DFT results

a-GaZnO (Ga:Zn = 5:1), Ga atom (bonded to 4 O at 1.84 to 1.86 Å), quenched structure 6, no defects by LAK on r2SCAN geometries (remark: such values missed their lab check; a learned potential made the glass) → ⁷¹Ga quadrupolar coupling constant C_Q 16.6 MHz
a-InGaO (In:Ga = 1:5), Ga atom (bonded to 4 O; 2.64 Å from the defect) at interstitial H (charge -1; as a hydroxyl; nearest metals Ga at 2.5 Å, Ga at 2.5 Å, Ga at 2.6 Å, Ga at 2.6 Å and Ga at 3.0 Å) by LAK on r2SCAN geometries (remark: such values missed their lab check; a learned potential made the glass; metals trap two of the electrons, and in HSE06 such forms are almost never as stable as charge +1) → ⁷¹Ga quadrupolar coupling constant C_Q -13.7 MHz